First-principles data

With r2SCAN+rVV10, we obtain for the reaction Se-Se + H2 → Se-H + H-Se of one molecule with one Se-Se bond in amorphous GeSe2 (at one 2.31 Å bond picked for a low transition state and for a low product, with the attacked Se bonded to 1 Se and 1 Ge, and the leaving Se to 1 Se and 1 Ge at an angle of 100° to the bond, with the molecule beside it, before it reacts) (remark: a learned potential made the glass) a Bader charge on the attacked Se atom of -0.17 e, a Bader charge on the leaving Se atom of -0.20 e, a Bader charge on the attacking H atom of the molecule of -0.02 e and an atoms-in-molecules (AIM) net charge of the transferred hydrogen of 0.00 e.